PBEsol ΔSCF on r2SCAN geometries gives N_{i} in gallium monoarsenide (GaAs) (charge -1, atom: N with 1 As at 1.84 Å and 2 Ga at 1.87 to 1.91 Å, part of the defect) (remark: such values missed their lab check; one k-point can split like atoms by about 0.3 eV) a N 1s core-level shift with respect to N_As in the 0 charge state of -1.73 eV.
a mean-field microkinetic model on optB88-vdW//rev-vdW-DF2 (worse than guessing on published processes) predicts that the thermal ALD cycle MoCl4 / purge / Si2H6 / purge for Mo on Mo(321) (doses: 10 Pa for 2 s then 100 Pa for 10 s, with 5 s purges) (remark: this model missed its lab check; every site acts as a step edge in the model; some by-products' volatility is assumed; self-limited growth) has a net Mo gain per ALD cycle at a substrate temperature of 300 °C of 7.5 atoms/nm² and a net Mo gain per ALD cycle at a substrate temperature of 400 °C of 7.9 atoms/nm².
RPBE gives Ru self-adatom on hcp Ru(10-12) (bulk-truncated surface, most stable termination) (remark: not checked against measurements; uses lower magnetic states in which it wasn't relaxed) a formation energy with respect to the bulk of 0.32 eV.
r2SCAN+rVV10 predicts that the etch step (*O)2Si(OH)2 + HF(g) → (*O)2SiF(OH) + H2O(g) (HF replacing OH, with a neighbouring group of the surface as the proton's relay) on OH-covered amorphous SiO2 (4.1 nm⁻²) (at one SiO₄ unit with initial-state Si–O distances of 1.60, 1.63, 1.64 and 1.64 Å, lateral cell area 1.45 nm²) (remark: one patch of a glass that a learned potential made; one site of one small amorphous model; the surface is metastable, as it has a lower form) has a ΔZPE of activation from the adsorbed state of -0.06 eV, a ΔZPE‡ (separated reactants → TS) of 0.00 eV, a ΔZPE of adsorption before reaction of 0.06 eV and a ZPE correction to the reaction energy (separated reactants → separated products) of -0.02 eV.
r²SCAN gives Si at the coincidence interface of Mo(110) with β-Si3N4(0001) (one solute atom per 1.05 nm², matched at 15:2 surface cells, rotated by 19.5°, Si3N4 strained by 3.6% and 1.5%) (remark: this method missed its lab check; an idealized interface, with no sites tried inside the Si3N4; the fracture surfaces are metastable) a Rice-Wang change in cleavage work per impurity atom (negative when embrittling), impurity left on the Mo side of the cleaved interface of -0.54 eV and a change in the Griffith work of interfacial separation due to the solute (solute on the Mo fracture surface) of -0.08 J m-2.
HSE06 gives interstitial H near the interface of amorphous Al2O3 on β-Ga2O3(-201) (distance to interface 2 = 1.1 Å, in a-Al2O3, CN(O) = 1 at q = +1, CN(Ga) = 1 at q = -1) (remark: one site in one model; a metastable level; the H stays a proton, with its electrons on the stack's own atoms; this method missed its lab check; includes rebonding) a vertical level above valence band of β-Ga2O3 (charge -1 to 0) of 0.79 eV, a relaxation energy after the vertical transition from charge -1 to 0 of 1.81 eV and a mass-weighted distortion ΔQ (0/-1) of 4.6 amu^½ Å.
r2SCAN-D4//ωB97X-D3(BJ) predicts that gaseous Co(SiH3)⁻ (quartet, anion of: (silyl)cobalt) (remark: the doublet is spin-contaminated, so the true gap may differ much; a ground state's spin is unsure) has a change in electronic energy from quartet to doublet of 0.07 eV.
LAK on r2SCAN geometries gives an In atom (bonded to 5 O; 3.76 Å from the defect) at interstitial H (charge +1; as a hydroxyl; nearest metals In at 2.6 Å, Zn at 2.6 Å, In at 2.7 Å, In at 2.9 Å and In at 3.0 Å) in amorphous In-Zn oxide (In:Zn = 1:1) (remark: such values missed their lab check, which had only other elements; a learned potential made the glass; includes a lasting rearrangement of the glass) a QCC C_Q for In-115 of 165 MHz.
r2SCAN+rVV10 gives the reaction H* + H* → H2(g) (recombinative desorption) with one atom from each of two neighbouring top atoms that aren't dimerised (SiH-H and SiH-H) on H-terminated Si(001)-(2×1) under −3.0% in-plane strain (surface cell area 2.22 nm²) a ZPE contribution to the activation energy of -0.10 eV and a change in zero-point energy on reaction to the separated products of -0.15 eV.
transition-state theory on HSE06-D3(BJ)//r2SCAN+rVV10 gives H2 adsorbed on β-Si3N4(0001) with 6.0 OH and 6.0 NH per nm², carrying the product of O-H* + MoOF4 → O-MoOF3* + HF (1.50 nm² surface unit cell) (remark: not checked against measurements; the precursor's own reaction is doubtful; the slab has a lower form) a log10 of the rate constant for non-dissociative desorption in s⁻¹ at 450 °C of 13.2.
B2GP-PLYP-D3(BJ)//ωB97X-D3(BJ) gives the gas-phase electron-impact dissociative ionization e + BFI → BI⁺ + F + 2e (remark: not checked against measurements) a thermochemical threshold E_th(0 K) of 14.77 eV.
ωB97M-V//ωB97X-D3(BJ) predicts that gas-phase negative ion formation via e⁻ + WOF → WF + O⁻ (remark: not checked against measurements) has a thermochemical threshold E_th(0 K) of 6.16 eV.
PBE0-D3(BJ)//ωB97X-D3(BJ) gives the gas-phase ion-pair formation e⁻ + BF3(OMe2) → BF2(OMe2)⁺ + F⁻ + e⁻ (remark: not checked against measurements) a thermochemical threshold E_th(0 K) of 9.01 eV.
transition-state theory on r2SCAN+rVV10 predicts that the reaction Si-H* + HfCl4 → Si-HfCl3* + HCl on 4H-SiC(0001) with 1 ML of H (one atop each surface Si) (0.98 nm² surface unit cell, gas-phase pressure of 10 Pa) (remark: this method missed its lab check on sticking probabilities; on the hexagonally stacked one of this polytype's two terraces; with estimated vibrations) has a log10 of the first-order pre-exponential factor for reaction of the adsorbed species in s⁻¹ at 250 °C of 11.8 and a log10[k(250 °C)/s⁻¹] for the adsorbed precursor state reacting of -15.2.
B3LYP-D4/C-PCM predicts that the third activated complex formed as the NH2O⁻ ion breaks the Si–N bond of SiF3-N(SiH3)2 (a cluster mimicking silicon nitride) in aqueous solution (3 further explicit waters, etchant at 1 mol/L, associative path; at this point: Si-N breaks) has a distance between the central Si and the leaving N of 1.770 Å and an imaginary frequency magnitude of 105 cm^-1.
B2GP-PLYP-D3(BJ)//ωB97X-D3(BJ) gives Ni(C2H4)(g) dissociating to Ni(g) and C2H4(g) (remark: not checked against measurements) a 0 K bond dissociation energy of 1.98 eV.
r²SCAN gives interstitial H in amorphous In-Zn oxide (In:Zn = 1:2) (charge 0, with H bonded to Zn at 1.79 Å, Zn at 1.97 Å, In at 2.18 Å, and 2.37 Å from the nearest O) (remark: a learned potential made the glass) a q_Bader(H) of -0.28 e.
r²SCAN gives an O atom (bonded to 3 In and 1 Ga; 3.58 Å from the defect) at interstitial H (charge +1; as a hydroxyl; nearest metals In at 2.8 Å, Ga at 2.9 Å, In at 2.9 Å, In at 3.1 Å and In at 3.1 Å) in indium gallium oxide (amorphous, 3 In per 1 Ga) (remark: such values missed their lab check; a learned potential made the glass; includes a lasting rearrangement of the glass) a ¹⁷O quadrupole coupling C_Q (eQV_zz/h) of -2.47 MHz and a η (EFG) of 0.53.
PBEsol on HSE06 geometries gives V_{O} in ordered Hf0.5Zr0.5O2 (Pc, monoclinic) (polar orthorhombic phase, Hf and Zr in alternate (001) planes, charge +1, spin 1/2, on the O site with 1 Hf and 2 Zr at a mean 2.11 Å, about C1 symmetry, nucleus: Zr with 6 O at 2.10 to 2.22 Å, with the most spin) (remark: the isotropic part lacks core polarization) a ⁹¹Zr anisotropic hyperfine coupling constant b (A∥ = a + 2b) of -14.5 MHz.
ωB97M-V//ωB97X-D3(BJ) predicts that the gas-phase dissociative electron attachment e⁻ + Si(OMe)3(OPh) → Si(OMe)2(OPh)⁻ + OCH3 (remark: not checked against measurements) has a thermochemical threshold E_th(0 K) of 3.40 eV.
B3LYP-D4/C-PCM with 12 explicit outer waters gives [In(HO2)2(H2O)4]⁺ dissolved in water (octahedral, singlet, ligand bound by 2 O, protonated at O ×2; ligand, in any protonation state: peroxide) (remark: a structure keeps a stray imaginary mode) an average distance between In and the ligand's coordinating O of 2.133 Å, a mean bond length ⟨In–O_w⟩ of 2.263 Å, a no. of H-bonds donated to outer H₂O of 10 and a number of solute–outer water hydrogen bonds with the solute as acceptor of 6.
HSE06 on r2SCAN geometries predicts that a Ga atom (bonded to 5 O at 1.86 to 2.12 Å) in am-InGaZnO4 (undefected host, quenched structure no. 8) (remark: such values missed their lab check; a learned potential made the glass) has a ⁷¹Ga quadrupole coupling constant (C_Q) of -19.8 MHz.
DD-PBE0 predicts that an interstitially incorporated O2 molecule in amorphous indium-gallium oxide (In:Ga molar ratio of 1:5) (site bordering a void, geometry at charge 0: spin-triplet O2, both O atoms without metal bonds) (remark: a learned potential made the glass; not checked against measurements, and a related check on crystals missed; one site in one model; includes a lasting rearrangement of the glass) has an effective correlation energy U of 0.39 eV.
ωB97M-V//ωB97X-D3(BJ) gives the gas-phase dissociation ZrF4(SMe2)⁺ (in loosely held pieces) → ZrF3(SMe2)⁺ + F (remark: not checked against measurements) a dissociation energy D_0 of 3.59 eV.